DFT results

r²SCAN run on monoclinic La₃RhSi₃ (C2/m) finished: nearest neighbours (Rh–Si) = 2.36 Å, nearest neighbours (Si–Si) = 2.48 Å, nearest neighbours (La–Si) = 2.96 Å
r²SCAN run on CaAgVO4 (P21/m) finished: mean Bader charge (Ag) = 0.68 e, mean Bader charge (Ca) = 1.63 e, mean Bader charge (V) = 2.22 e, mean Bader charge (O) = -1.13 e
r²SCAN run on K3Lu(PO4)2 (P21/m) finished: electron density of states mass = 0.49 m_e, effective density of conduction states at 300 K = 8.7e+18 per cm³, distance to the next conduction band = 0.77 eV, hole mass = 16 m_e, hole density of states mass = 13 m_e, effective density of valence states at 300 K = 1.2e+21 per cm³
r²SCAN run on tetragonal MnPd₃Al₂ (P4/mmm) finished: shear modulus = 52.7 GPa, Young's modulus = 142 GPa, Poisson ratio = 0.35, density = 8.18 g/cm³, hydrostatic bulk modulus = 153 GPa, universal anisotropy index = 2.5